Simulation summary

trigonal GaAlB2N4 [No. 156] by GGA-PBE → directionally averaged hole effective mass (harmonic mean) 1.088 mₑ
R-Nb2O5, +2% axial strain in the [100] direction by PW91 → directionally averaged hole effective mass (harmonic mean) 2.070 mₑ, E(ε) − E(0) 3.011 meV atom⁻¹, uniaxial normal stress (compression negative) 3.376 GPa
orthorhombic MgCd3Se4 [No. 38] by WC → directionally averaged hole effective mass (harmonic mean) 0.269 mₑ
tetragonal Cs2K3NaO2Te [No. 115] by r²SCAN (remark: doubtful) → directionally averaged hole effective mass (harmonic mean) 1.127 mₑ
monoclinic ScVCl8 [No. 3], cell parameters taken from ScNbCl8 by GGA-PBE (remark: doubtful) → directionally averaged hole effective mass (harmonic mean) 2.303 mₑ
orthorhombic MnSnO4 [No. 65] by revPBE (remark: doubtful: the gap is so narrow that the bands may be inverted) → directionally averaged hole effective mass (harmonic mean) 2.330 mₑ
hexagonal La2HfN2S2 [No. 187] by GGA-PBE (remark: doubtful: the gap is so narrow that the bands may be inverted) → directionally averaged hole effective mass (harmonic mean) 0.186 mₑ
orthorhombic HfTi2SiO8 [No. 47] by mBJ → directionally averaged hole effective mass (harmonic mean) 2.711 mₑ
CdMnCl4, 2D form, +1% in-plane uniaxial strain perpendicular to the shortest lattice vector by GGA-PBEsol (remark: doubtful) → directionally averaged hole effective mass (harmonic mean) 1.378 mₑ
orthorhombic GeSi2O6 [No. 21], (010) in-plane biaxial strain of +0.8% by GGA-PBEsol (remark: doubtful) → directionally averaged hole effective mass (harmonic mean) 2.795 mₑ
BaSnTi2O6 [Pmm2] by r²SCAN (remark: doubtful) → directionally averaged hole effective mass (harmonic mean) 0.999 mₑ
monoclinic Li6S2HBr [No. 5] by optB88-vdW → directionally averaged hole effective mass (harmonic mean) 1.376 mₑ
CuPt-type InGaP2 by mBJ → directionally averaged hole effective mass (harmonic mean) 0.272 mₑ
orthorhombic Bi2Se3 [No. 62], (010) in-plane biaxial strain of -3% by PBE+D3(BJ) (remark: doubtful) → directionally averaged hole effective mass (harmonic mean) 0.532 mₑ; vs experiment: Bi2Se3 (R-3m): hole mass 0.25 m_e (1e+19 carriers per cm³, density-of-states, p-type, approximate)
orthorhombic Hf3SiO8 [No. 38] by GGA-PBEsol (remark: doubtful) → directionally averaged hole effective mass (harmonic mean) 2.371 mₑ
tetragonal Pb2ZrSnO6 [No. 99] by GGA-PBE → directionally averaged hole effective mass (harmonic mean) 0.726 mₑ